rhombohedral Mn6TeSe5 in R32
functional: MACE-MPA-0 (machine-learned potential)
shear modulus (Hill average): 24.87 GPa
Young's modulus (Hill average): 64.28 GPa
Poisson's ratio (Hill average): 0.292
longitudinal speed of sound in a polycrystal: 3.855 km/s
transverse speed of sound in a polycrystal: 2.089 km/s
elastic Debye temperature: 252.8 K

trigonal Cu2InGaO4 in P-3m1
functional: r2SCAN meta-GGA
shear modulus (Hill average): 46.73 GPa
Young's modulus (Hill average): 127.2 GPa
elastic constant C11: 200.8 GPa
elastic constant C12: 92.09 GPa
elastic constant C13: 111.2 GPa